| compound | symmetry | system | method | remark | highest phonon wavenumber at q = 0 (without LO–TO splitting) [cm⁻¹] | experiment |
|---|---|---|---|---|---|---|
| BaPbGe2O6 | Fm-3m | - | r2SCAN | without LO-TO splitting | 716 | - |
| BeCdHg3S5 | R3m | - | r2SCAN | without LO-TO splitting | 614 | - |
| Zr2WSi2 | P4/mbm | - | PBEsol | without LO-TO splitting | 450 | - |
| Ge2BiAsSe5 | Cm | - | PBEsol | without LO-TO splitting | 201 | - |
| InGa2AlSb4 | I-4 | uniaxial strain ε = +3% along [110] | r2SCAN | without LO-TO splitting | 297 | - |
| LaCuGa2Al | I-4m2 | - | HSE06 | without LO-TO splitting | 292 | - |
| Li2MgC2O6 | R-3m | - | PBEsol | without LO-TO splitting | 1467 | - |
| InGeCrF6 | P3 | uniaxial strain ε = -0.75% along [11-20] | rVV10 | without LO-TO splitting | 533 | - |
| FeCu3C6N6 | P-31m | - | r2SCAN | without LO-TO splitting | 2164 | - |
| VMnFeSn | F-43m | - | HISS | without LO-TO splitting | 326 | - |
| YCuIn | P6_3/mmc | - | MACE-MPA-0 (machine-learned potential) | without LO-TO splitting | 161 | - |
| β-tin | I4_1/amd | +1% uniaxial deformation along [001], cell otherwise fixed | PBEsol | without LO-TO splitting | 131 | Sn (β-Sn, I41/amd): highest zone-centre phonon = 126.6 cm⁻¹ (Γ5 mode, zero-pressure value of fit to pressure data, Raman spectroscopy) |